First-principles data

With PET-OMat-S (machine-learned potential), we obtain for Cd<sub>2</sub>AsI [R3m, #160] a lowest optical phonon at the zone centre (negative if imaginary) of 31.38 cm⁻¹.
Calculations on neutral hydrogen at an interstitial site in gray As [R-3m, #166] (supercell size: 32 atoms, reference: pure elements) with DFT (PBE) yield a defect formation energy of 1.02 eV.
With PET-MAD-S 1.6 (machine-learned potential), we obtain for indium substituting for lead (site 1 of 5) in Pb<sub>5</sub>S<sub>3</sub>SeTe [R3m, #160] (1/20 substitution) a substitution energy of 0.51 eV.
Calculations on a neutral selenium vacancy in a sheet of Sn<sub>2</sub>S<sub>3</sub>Se (supercell size: 36 atoms, reference: pure elements) with DFT (PBEsol) yield a defect formation energy of 1.39 eV.
Calculations on a (110) slab of CuSe [F-43m, #216] (slab thickness = 9.6 Å) with PBE+D3 yield a work function of 5.61 eV.
Calculations on a sheet of SiSSe [P3m1] (1 layer) with MACE-MPA-0+D3(BJ) (machine-learned potential) yield a cleavage energy of 0.38 J/m².
With hybrid DFT (HSE06), we obtain for magnesium substituting for indium (next to 3 As and 1 Sb) in AlIn<sub>2</sub>As<sub>2</sub>Sb [P3m1, #156] ((0001) biaxial strain ε<sub>∥</sub> = -1.6% (ordered-cell indexing), 25% Mg) (remark: doubtful) a net spin moment of the cell of 0.500 μB and a largest spin moment on one atom of 0.198 μB.
With DFT (PBEsol), we obtain for a (11-20) slab of Nb<sub>4</sub>C<sub>3</sub> [R-3m, #166] (slab thickness = 4.7 Å) a surface energy of 3.40 J/m².
With DFT (PBEsol), we obtain for a (11-20) slab of GaInNAs [P3m1, #156] (slab thickness = 7.5 Å) an ionization potential of 5.09 eV.
With DFT (PBE), we obtain for 211 MAX phase AlZr<sub>2</sub>C a density of states within about 0.2 eV of the Fermi level of 0.332 states/eV per atom.
Calculations on GaAlN2 [P3m1] with RPBE (remark: doubtful: it includes the strain energy of another functional's geometry) yield an energy of formation of -0.70 eV per atom.
With SevenNet-l3i5 (machine-learned potential), we obtain for a (110) slab of CuNiTi [I4mm, #107] (slab thickness = 4.3 Å) a surface energy of 1.28 J/m².
With PET-OMAD-S+D3(BJ) (machine-learned potential), we obtain for a neutral selenium-on-tungsten antisite defect in MoWSe<sub>4</sub> [P-3m1, #164] (supercell size: 36 atoms, reference: pure elements) a defect formation energy of 4.33 eV.
Calculations on a (010) slab of PtTiSi [Pnma, #62] (slab thickness = 9.5 Å) with DFT (PBE) yield a mean distance to the nearest neighbour of 2.470 Å, a distance between the film's outermost nuclei of 8.011 Å and a shortest distance between two atoms of 2.355 Å.
Calculations on the (100) surface of rutile VO2 [P42/mnm] (4.6 Å film) with DFT (PBEsol) (remark: doubtful) yield a work function of 5.34 eV. Measurements on VO2 (P21/c) find a work function of 4.81 eV.
Calculations on scandium substituting for zirconium (next to 6 N) in Zr<sub>3</sub>CN<sub>2</sub> [P-3m1, #164] (1/12 substitution) with optB88-vdW yield a density of states within about 0.4 eV of the Fermi level of 0.262 states/eV per atom.